DFT results

| Formula | Space group | System | Theory | Remark | Result | expt. |
|---|---|---|---|---|---|---|
| Sr2Ni3ZnGa4 | P-4m2 | - | hybrid DFT (HSE06) | doubtful: it relaxed to a cell whose proportions differ from the given one's by over 8% | electronic DOS in a window of about ±0.2 eV centered on the Fermi energy 0.447 states/eV per atom | - |
| ScHfNi4Al2 | P-6m2 | - | TM | - | electronic DOS in a window of about ±0.2 eV centered on the Fermi energy 0.736 states/eV per atom | - |
| Cd2OSe | P4/nmm | - | TPSS | - | electronic DOS in a window of about ±0.2 eV centered on the Fermi energy 0.199 states/eV per atom | - |
| Sc3InO | Pm-3m | - | hybrid DFT (HSE06) | - | electronic DOS in a window of about ±0.2 eV centered on the Fermi energy 0.491 states/eV per atom | - |
| lanthanum hexaboride | Pm-3m | - | DFT (r2SCAN) | - | electronic DOS in a window of about ±0.2 eV centered on the Fermi energy 0.124 states/eV per atom; Hill shear modulus 139.9 GPa; Hill Young's modulus E_H 333.5 GPa; elastic tensor component C11 493.3 GPa; elastic tensor component C12 23.73 GPa; elastic tensor component C44 97.63 GPa | Young's modulus = 479 GPa (298 K), C11 = 474 GPa (single crystal, 200 K, ultrasonic), C12 = 18.2 GPa (single crystal, 300 K, sound velocity), C44 = 90.1 GPa (single crystal, 300 K, sound velocity) |
| MoRu3 | Pmm2 | - | MS-PBEl | - | electronic DOS in a window of about ±0.2 eV centered on the Fermi energy 0.878 states/eV per atom; mean Fermi velocity ⟨v_F⟩ 4.638 10⁵ m/s | - |
| BaZn2Si | P63/mmc | - | DFT (r2SCAN) | - | electronic DOS in a window of about ±0.2 eV centered on the Fermi energy 0.529 states/eV per atom | - |
| Sr3Cd4Si2 | C2/m | - | DFT (r2SCAN) | - | electronic DOS in a window of about ±0.2 eV centered on the Fermi energy 0.335 states/eV per atom | - |
| AuAgPd2In2 | P3m1 | +3% biaxial strain in the (0001) plane | hybrid DFT (HSE06) | - | electronic DOS in a window of about ±0.2 eV centered on the Fermi energy 0.293 states/eV per atom | - |
| Ba2Ag2Pd2Sb3 | I-4m2 | - | MS2 | - | electronic DOS in a window of about ±0.2 eV centered on the Fermi energy 0.213 states/eV per atom | - |
| Cu7AgIn | Imm2 | - | TM | - | electronic DOS in a window of about ±0.2 eV centered on the Fermi energy 0.306 states/eV per atom | - |
| V3Rh3Co2 | Immm | - | DFT (PBEsol) | - | electronic DOS in a window of about ±0.2 eV centered on the Fermi energy 1.119 states/eV per atom; DOS spin polarization near E_F 3.67 %; largest local magnetic moment (spin contribution) 0.437 μ_B | - |